Computed values

## α-cristobalite SiO2(101) with 4.9 single silanols per nm², Al atom (bonded to 3 C, and to O of the surface) of intact adsorbed Al(iPr)3, coverage 0.61 per nm²
r²SCAN on r²SCAN+rVV10 geometries results
Bader charge of Al (ground state): 2.28 e
Bader charge of Al (with the core hole, counting its charge): 2.30 e
adsorbate's gain of Bader electrons with the core hole (which overstates the charge transfer): 0.11

## Cl-modified hydroxylated m-HfO2(-111) (2.3 terminal + 2.3 bridging OH/nm², 3.1 OH/nm² replaced by Cl), recoil ejection of HfCl from the surface, outward-normal kick to the whole HfCl group incl. shared ligands, 6 Hf-O, 1 Hf-Cl and 1 Cl-Hf bonds to the surface, Hf 2.51 Å below the highest atom, 1.31 nm² cell, 0 K, one trajectory, 24.47 eV recoil, departing fragment = kicked atoms plus ligands that stayed on them, minus any that broke away
r²SCAN molecular dynamics results
force pulling the departing fragment back (at 11.8 fs): 5.61 eV/Å
force pulling the departing fragment back (at 22.3 fs): 5.47 eV/Å
force pulling the departing fragment back (at 35.8 fs): 5.22 eV/Å
force pulling the departing fragment back (at 47.8 fs): 4.62 eV/Å
force pulling the departing fragment back (at 62.8 fs): 3.70 eV/Å
force pulling the departing fragment back (at 77.8 fs): 4.24 eV/Å

## Si(111)–OH (one Si–OH bond on each surface Si), Cl atom (bonded to Hf; one of 4 alike) of intact adsorbed HfCl4, 0.87 nm⁻² coverage
r²SCAN ΔSCF on r²SCAN+rVV10 geometries results
remark: its lab check passed, but had no case like this; an idealized termination
core-level Cl 2p3/2 binding energy (from the vacuum level of the adsorbate-free surface, calibrated to one measured line): 203.26 eV

## ferroelectric Pca2_1 ZrO2(001) film sandwiched between Ag(111) electrodes under short-circuit conditions, single-domain film of 8 cation layers, sharp interfaces, fcc Ag electrodes strained to the film lattice, P relative to cubic fluorite
r²SCAN+rVV10 results
remark: this method missed its lab check; the electrode is strained by up to 5.3%; includes any change in the interface's bonding
change in the electron barrier on polarization switching (pointing away from the electrode minus toward it): -0.02 eV
effective screening length: -0.002 Å

## sapphire (aluminium oxide), complex formed by fluorine on the oxygen site and zinc on the aluminum site (FO–ZnAl), most stable geometry for each charge state
HSE06 results
remark: not checked against measurements
change in formation energy at a hydrostatic volume change of -1.5% (charge 0): 147 meV
change in formation energy at a hydrostatic volume change of +1.5% (charge 0): -146 meV
change in formation energy at -2% biaxial strain in the (001) plane (charge 0): 326 meV
change in formation energy at +2% biaxial strain in the (001) plane (charge 0): -340 meV
change in formation energy at -1% strain under uniaxial stress along [100] in the most favourable orientation (charge 0): 43 meV
change in formation energy at +1% strain under uniaxial stress along [100] in the most favourable orientation (charge 0): -81 meV

## isolated Al adatom on Rh(111) under 1.5% biaxial tensile strain
PBEsol results
remark: the same calculation in r2SCAN+rVV10 missed its lab check on metal adatoms
adsorption energy from the free atom (negative if bound): -4.855 eV

## Mn diffusion along the Σ3 (112)[1-10] symmetric tilt grain boundary in bcc Mo
RPBE results
remark: the same calculation in r2SCAN missed its lab check
segregation energy from its most stable site in bulk Mo (negative if bound): -0.11 eV

## CH2CH2I adsorbed on Ru(0001) with an I precoverage of 4.9 nm⁻², 1.02 nm² surface supercell
rev-vdW-DF2 results
remark: this method missed its lab check on clean surfaces; an adsorbed state may be short-lived
formation energy (against CH4(g), HI(g) and H2(g)): 1.36 eV

## bare Al(111), surface Al atom (bonded to H and 7 Al; 0.2 Å above the adsorbate-free surface's top heavy atom) beside the adsorbed product of the step H2O → OH* + H* (H2O dissociates at a bond to H), coverage 0.91 per nm²
r²SCAN+rVV10 results
remark: the product may have lower forms
bond length Al-H: 1.65 Å
shortest bond length Al-Al: 2.67 Å
longest bond length Al-Al: 3.01 Å

## interstitial H near the interface of HfO2/SiO2 on Si(001), 4.8 Å into the amorphous HfO2 from interface 2, the first interface of SiO2 with HfO2, bonded to 1 O at charge +1, bonded to 3 Hf at charge -1, Fermi level at the VBM of Si, against H2 molecules
r2SCAN results
remark: one site in one model; the H stays a proton, with its electrons on the stack's own atoms; not checked against measurements
formation energy (charge 0): 1.81 eV

## 3C-SiC (F-43m), Cr on Si's site, net spin 1 μB at charge +1 and 2 μB at charge 0
HSE06 results
transition level above valence band (+1/0): 0.13 eV
transition level below conduction band (+1/0): 2.10 eV
expt.: SiC (4H, P63mc): defect level below the conduction band = 0.74 eV (for Cr, donor), defect level below the conduction band = 0.18 eV (for Cr, donor)